Calculated properties

Task: estimate the DFT-r2SCAN result for the (10-13) surface of MnSe [P63/mmc] (remark: perhaps lowered by a distortion).
Answer: E_surf 0.57 J/m^2

Task: estimate the r²SCAN+rVV10 result for the (11-23) face of InSnBi [P6_3/mmc, no. 194].
Answer: E_surf 0.50 J/m^2

Task: estimate the DFT-r2SCAN result for the (0001) surface of CeSbNTe2 [R-3m].
Answer: E_surf 0.04 J/m^2

Task: estimate the DFT-r2SCAN result for the (100) surface of CaNd3Te4 [Pm-3m].
Answer: E_surf 0.43 J/m^2

Task: estimate the DFT-r2SCAN result for the (110) surface of AlCr2Nb3O12 [P2/c].
Answer: E_surf 1.37 J/m^2

Task: estimate the DFT-r2SCAN result for the (111) face of Cs2Li2HfO4 [Cmce, no. 64].
Answer: E_surf 0.41 J/m^2

Q: What does r²SCAN+rVV10 give for the (0001) face of WMoSe2S2 [P-3m1, no. 164]?
A: The E_surf is 0.19 J/m^2.

Q: What does DFT-r2SCAN give for the (11-20) surface of Y3O [R-3c]?
A: The E_surf is 0.98 J/m^2.

Task: estimate the r²SCAN+rVV10 result for the (011) face of Cs4HgCdSn2 [P-1, no. 2] (remark: perhaps lowered by a distortion).
Answer: E_surf 0.23 J/m^2

Q: What does DFT-r2SCAN give for the (0001) face of Mg2WMoN4 [P-6m2, no. 187]?
A: The E_surf is 2.70 J/m^2.

Q: What does DFT-r2SCAN give for the (111) surface of monoclinic ZrO2 [P21/c]?
A: The E_surf is 1.35 J/m^2.
Experiment gives ZrO2 (monoclinic, P21/c) a mean surface energy of 2.9 J/m² (surface enthalpy, hydrated surface, averaged over facets, calorimetry on nanoparticles).

Q: What does DFT-r2SCAN give for the (11-22) face of TiTa4N6 [P6_322, no. 182]?
A: The E_surf is 2.40 J/m^2.

Q: What does DFT-r2SCAN give for the (310) face of Ag5InSn [C2/c, no. 15]?
A: The E_surf is 0.76 J/m^2.

Task: estimate the r²SCAN+rVV10 result for the (11-23) face of Cu2S [P6_3/mmc, no. 194].
Answer: E_surf 0.31 J/m^2

Q: What does DFT-r2SCAN give for the (10-11) face of SrHfS2 [P6_3/mmc, no. 194]?
A: The E_surf is 0.73 J/m^2.

Q: What does DFT-r2SCAN give for the (150) face of Ta5W2Mo2B2 [Cmmm, no. 65]?
A: The E_surf is 3.53 J/m^2.

Task: estimate the DFT-r2SCAN result for the (01-1) face of Y2Sc2Te2Se3S2 [P-1, no. 2].
Answer: E_surf 0.30 J/m^2

Q: What does r²SCAN+rVV10 give for the (31-1) face of InPb3Bi [Cm, no. 8]?
A: The E_surf is 0.44 J/m^2.

Q: What does DFT-r2SCAN give for the (112) face of tetragonal Mo5Si3?
A: The E_surf is 2.55 J/m^2.

Task: estimate the DFT-PBEsol result for the (100) face of HoScHg [Pnma, no. 62].
Answer: E_surf 1.34 J/m^2

Task: estimate the DFT-r2SCAN result for the (100) face of Ag2Be17S18 [P-4m2, no. 115] (remark: may be polar).
Answer: E_surf 0.70 J/m^2

Q: What does r²SCAN+rVV10 give for the (10-1) face of NaPrSnSe3 [Imm2, no. 44]?
A: The E_surf is 0.45 J/m^2.

Task: estimate the DFT-r2SCAN result for the (001) surface of Ba2Pb [C2/m].
Answer: E_surf 0.47 J/m^2

Task: estimate the DFT-r2SCAN result for the (110) surface of ZnSi3ON4 [Cc].
Answer: E_surf 1.52 J/m^2